{"formula": "P63/mmc BN(0001) on Pnma PbCl2(001)", "xc": "r²SCAN+rVV10 with HSE06 band edges", "conduction band step from PbCl2 to BN [eV]": 1.55}
{"formula": "hexagonal SrVGe3", "sg": "P63/mmc", "xc": "r²SCAN + spin-orbit coupling", "magnetocrystalline anisotropy coefficient [MJ/m³]": 0.026, "MAE [meV per magnetic atom]": 0.016}
{"formula": "Cs12PaO7", "sg": "R-3", "xc": "r²SCAN+rVV10", "N(E_F) including spin-orbit coupling [per eV per atom]": 0.18}
{"formula": "monoclinic Pd2Cu2Au", "sg": "C2/m", "xc": "r²SCAN", "electric field gradient V_zz at Au [×10²¹ V/m²]": 7.79, "asymmetry parameter of the electric field gradient at Au": 0.41, "abs(C_Q) for Au [MHz]": 103, "highest pure quadrupole resonance frequency of gold [MHz]": 53.0}
{"formula": "rhombohedral Sb2SiTe4", "sg": "R-3m", "case": "n-type carriers", "xc": "r²SCAN + spin-orbit coupling", "remark": "The undoped crystal's own electrons and holes change the coefficient by 10 μV/K or more up to 10¹⁹ per cm³ at 300 K, up to 10²⁰ at 600 K and up to 10²⁰ at 900 K, and the second set's often at heavier doping and lower temperature too. Those values, of which some even have their sign reversed, hang on the gap, and on giving electrons and holes the same relaxation time. r2SCAN usually makes a gap too narrow. HSE06 gives these bands a gap of 0.13 eV", "maximum S²σ/τ at 600 K [×10¹⁰ W/(m K² s)]": 97}
{"formula": "monoclinic Tm(SO4)(OH)", "sg": "P21/c", "case": "at 600 K", "xc": "r²SCAN", "anharmonic phonon linewidth as a percentage of phonon frequency (weighted by heat capacity)": 4.2}
{"formula": "4H-ZnSe", "sg": "P63mc", "case": "holes", "xc": "r²SCAN + spin-orbit coupling", "maximum S²σ/τ at 900 K [×10¹⁰ W/(m K² s)]": 29}
{"formula": "CrMn5", "sg": "Cmmm", "xc": "r²SCAN", "θ_CW [K]": -2370}
{"formula": "orthorhombic YFeSi", "sg": "Pnma", "xc": "r²SCAN + spin-orbit coupling", "Y orbital moment for magnetization along the b axis [μB]": -0.003, "Fe orbital moment for magnetization along the b axis [μB]": 0.061, "orbital magnetic moment of yttrium with spins along the a axis [μB]": -0.003, "orbital magnetic moment of iron with spins along the a axis [μB]": 0.062}
{"formula": "hexagonal LaPt2Al3", "sg": "P6/mmm", "xc": "r²SCAN", "electric field gradient V_zz at Pt [×10²¹ V/m²]": -12.3, "asymmetry parameter of the electric field gradient at Pt": 0.00}
{"formula": "rhombohedral Y7BBr12", "sg": "R-3", "xc": "r²SCAN+rVV10", "heat of formation [eV/atom]": -1.85}
{"formula": "monoclinic HgIn2PaBr6", "sg": "C2", "xc": "r²SCAN+rVV10 shifted to the HSE06 gap", "optical absorption coefficient for vertical transitions at a wavelength of 589 nm [per μm]": 16}
{"formula": "cubic Laves phase HfCr2", "xc": "r²SCAN", "energy of the lowest plasmon mode [eV]": 9.01}
{"formula": "BaTiO3", "sg": "Amm2", "case": "Mn on Ti's site", "xc": "r²SCAN with HSE06 band edges", "remark": "By its imaginary polar vibration the perfect crystal would distort at 0 K, and these numbers are for the undistorted form", "FWHM at 300 K of the luminescence from hole capture by a centre of charge -1 [eV]": 0.69}
{"formula": "orthorhombic Ga2Al2As2O9", "sg": "Pbam", "case": "vanadium atom occupying an arsenic lattice site, in the growth that favours it most", "xc": "r²SCAN with HSE06 band edges", "defect formation energy ΔH_D,q (q = +2, E_F = E_V) [eV]": -0.64, "defect formation energy ΔH_D,q (q = +1, E_F = E_V) [eV]": 0.12, "defect formation energy ΔH_D,q (q = -2, E_F = E_V) [eV]": 9.72}
{"formula": "C18H14N2", "sg": "P21", "xc": "r²SCAN+rVV10 shifted to the HSE06 gap", "ν_d": 7.6}
{"formula": "orthorhombic phosphorus oxynitride", "sg": "I212121", "xc": "r²SCAN", "root-mean-square displacement of phosphorus atoms along a at 298 K [angstrom]": 0.064, "RMS atomic displacement (P, b axis, 298 K) [angstrom]": 0.064, "rms displacement of P along c at 298 K [angstrom]": 0.062, "root-mean-square displacement of oxygen atoms along a at 298 K [angstrom]": 0.084, "RMS atomic displacement (O, b axis, 298 K) [angstrom]": 0.075, "rms displacement of O along c at 298 K [angstrom]": 0.085}
{"formula": "monoclinic Bi3AsSe3", "sg": "P21/m", "case": "p-type transport", "xc": "HSE06 + spin-orbit coupling", "thermoelectric power (TEP) at 300 K with doping of 1e+21 per cubic centimetre [μV/K]": 43}
{"formula": "tetragonal EuIr4B4", "sg": "P42/n", "case": "193Ir Mössbauer spectrum", "xc": "r²SCAN", "Ir quadrupole splitting [mm/s]": -1.92, "electric field gradient V_zz at Ir [×10²¹ V/m²]": -11.2, "asymmetry parameter of the electric field gradient at Ir": 0.83}
{"formula": "rhombohedral Pd2AuSi4", "sg": "R-3m", "xc": "r²SCAN", "electric field gradient V_zz at Pd [×10²¹ V/m²]": 0.75, "abs(C_Q) for Pd [MHz]": 11.9, "highest pure quadrupole resonance frequency of palladium [MHz]": 3.57, "electric field gradient V_zz at Au [×10²¹ V/m²]": -14.9, "asymmetry parameter of the electric field gradient at Au": 0.00}
{"formula": "tetragonal Li2UNpN4", "sg": "I-4m2", "xc": "r²SCAN", "width of the fully spin-polarized energy window below the VBM [eV]": 0.98, "opposite-spin conduction band edge above the CBM [eV]": 0.08}
{"formula": "melt-quenched amorphous Zr18.18Al18.18O63.64", "case": "interstitial silver, mean over sites", "xc": "HSE06", "remark": "this method missed its lab check; a learned potential made the glass", "vertical charge transition level above the VBM, charge 0 to -1 [eV]": 4.88, "vertical trap depth below the conduction band edge for q = 0 → -1 [eV]": 0.45, "vertical charge transition level above the VBM, charge -1 to 0 [eV]": 2.52, "vertical trap depth below the conduction band edge for q = -1 → 0 [eV]": 2.81}
{"formula": "cubic Ca12AgZn6", "sg": "Im-3", "xc": "r²SCAN", "spin polarization ratio at the Fermi level [%]": 12}
{"formula": "triclinic Ca5Ge3O11", "sg": "P-1", "case": "chlorine atom occupying an oxygen lattice site, site 2i at 0.29 0.99 0.1, in the growth that favours it most", "xc": "r²SCAN with HSE06 band edges", "remark": "further charges may be stable", "E_form (E_F at midgap) [eV]": 0.74}
{"formula": "Nb5Ga13", "sg": "Cmmm", "xc": "HSE06 + spin-orbit coupling", "b-axis electrical conductivity per relaxation time σ/τ of the undoped material at 300 K [×10¹⁸ per Ω m s]": 85, "b-axis electrical conductivity per relaxation time σ/τ of the undoped material at 600 K [×10¹⁸ per Ω m s]": 85, "b-axis electrical conductivity per relaxation time σ/τ of the undoped material at 900 K [×10¹⁸ per Ω m s]": 85}
{"formula": "calcium ferrite-type strontium scandate", "case": "scandium self-interstitial, in the growth that favours it most", "xc": "r²SCAN with HSE06 band edges", "E_form (E_F at midgap) [eV]": 1.15}
{"formula": "monoclinic Ca8P2N3", "sg": "C2/m", "xc": "r²SCAN", "heat of formation [eV/atom]": -1.06}
{"formula": "monoclinic Sr4MgAg", "sg": "P21/m", "xc": "r²SCAN", "strontium 4d density of states at the Fermi energy per eV per strontium atom": 0.85, "silver 4d density of states at the Fermi energy per eV per silver atom": 0.024}
{"formula": "orthorhombic BaMgO2", "sg": "Cmcm", "case": "neodymium atom occupying a barium lattice site, in the growth that favours it most", "xc": "r²SCAN with HSE06 band edges", "remark": "further charges may be stable", "defect formation energy ΔH_D,q (q = +1, E_F = E_V) [eV]": -2.86, "defect formation energy ΔH_D,q (q = 0, E_F = E_V) [eV]": 1.33}
{"formula": "monoclinic AgScP2O7", "sg": "C2", "case": "at 300 K", "xc": "r²SCAN", "κ_ph [W m⁻¹ K⁻¹]": 2.4, "lattice thermal conductivity κ_l in the absence of isotopic disorder [W m⁻¹ K⁻¹]": 2.4, "anharmonic phonon linewidth as a percentage of phonon frequency (weighted by heat capacity)": 3.9}
{"formula": "tetragonal Hf2Fe2Ir2ZnAl", "sg": "P-4m2", "xc": "r²SCAN + spin-orbit coupling", "orbital moment of Ir for c-axis magnetisation [μB]": 0.019}
{"formula": "rhombohedral platinum silicide", "sg": "R-3m", "xc": "r²SCAN", "electric field gradient V_zz at Pt [×10²¹ V/m²]": -2.26, "asymmetry parameter of the electric field gradient at Pt": 0.15}